Simulation summary

r²SCAN run on K2Ca2(SO4)3 [P2_13, no. 198] finished: bandgap pressure coefficient αP = 95.6 meV/GPa, calculated hydrostatic deformation potential of the gap (dE_g/dlnV) = -3.48 eV, calculated slope of the minimum direct gap vs. ln(V/V0) = -3.45 eV, bulk modulus under hydrostatic loading = 36.4 GPa
r²SCAN run on La5Si3N9 [Cmce, no. 64] finished: bandgap pressure coefficient αP = -2.0 meV/GPa, calculated hydrostatic deformation potential of the gap (dE_g/dlnV) = 0.28 eV, calculated slope of the minimum direct gap vs. ln(V/V0) = 0.28 eV, bulk modulus under hydrostatic loading = 144 GPa
r2SCAN+U+rVV10 run on C6H10BaNiO11 [Cc, no. 9] finished: bandgap pressure coefficient αP = 9.7 meV/GPa, calculated hydrostatic deformation potential of the gap (dE_g/dlnV) = -0.24 eV, calculated slope of the minimum direct gap vs. ln(V/V0) = 0.13 eV, d(log moment)/d(log volume) = -0.02, bulk modulus under hydrostatic loading = 24.7 GPa
r2SCAN+U run on fresnoite-type Cs2V3O8 finished: bandgap pressure coefficient αP = -28.7 meV/GPa, calculated hydrostatic deformation potential of the gap (dE_g/dlnV) = 1.03 eV, calculated slope of the minimum direct gap vs. ln(V/V0) = 1.04 eV, d(log moment)/d(log volume) = 0.09, bulk modulus under hydrostatic loading = 35.9 GPa
r²SCAN run on RbY(SeO3)Cl2 [P-1] finished: bandgap pressure coefficient αP = -72.5 meV/GPa, calculated hydrostatic deformation potential of the gap (dE_g/dlnV) = 1.67 eV, bulk modulus under hydrostatic loading = 23.1 GPa
r²SCAN run on calcium selenite [P2_1/c, no. 14] finished: bandgap pressure coefficient αP = -0.5 meV/GPa, calculated hydrostatic deformation potential of the gap (dE_g/dlnV) = 0.03 eV, calculated slope of the minimum direct gap vs. ln(V/V0) = -1.91 eV, bulk modulus under hydrostatic loading = 58.6 GPa
r2SCAN+U run on CuCoV4O12 [P1, no. 1] finished: bandgap pressure coefficient αP = 7.4 meV/GPa, calculated hydrostatic deformation potential of the gap (dE_g/dlnV) = -0.50 eV, calculated slope of the minimum direct gap vs. ln(V/V0) = -0.50 eV, d(log moment)/d(log volume) = 0.00, bulk modulus under hydrostatic loading = 67.5 GPa
r²SCAN run on NbIrCuAl [F-43m, no. 216] finished: bandgap pressure coefficient αP = -8.5 meV/GPa, calculated hydrostatic deformation potential of the gap (dE_g/dlnV) = 1.82 eV, bulk modulus under hydrostatic loading = 213 GPa